First-principles data

Crystal; Symmetry; Case; Functional; Remark; Result
bare (110) face of tungsten; -; "reaction Ta(NMe2)5 → Ta(NMe2)4* + NMe2* (Ta(NMe2)5 = pentakis(dimethylamido)tantalum) at a full inhibitor layer of (dimethylamino)trimethylsilane (bound by SiMe3(NMe2) → SiC5H14N* + ½ H2; 2.0 per nm²), less one molecule per cell,, 1.48 nm² cell"; r²SCAN+rVV10; -; "reacting Ta–N bond distance at the saddle point 2.91 Å; reacting N–W bond distance at the saddle point 2.21 Å"
alpha-Al2O3; R-3c, no. 167; N_{O}-V_{O} complex, in the lowest form on its migration path; HSE06 hybrid DFT; "a rival form or path lies close; not checked against measurements"; "minimum principal component of the elastic dipole tensor, charge state +1, Fermi level at the valence band maximum (positive for expansion) 0.7 eV; intermediate principal value of the elastic dipole tensor (positive = expansive) for charge state +1, Fermi level at the VBM 6.7 eV; most positive principal value of the elastic dipole tensor for charge state +1, Fermi level pinned at the VBM (positive for an expansive defect) 15.1 eV"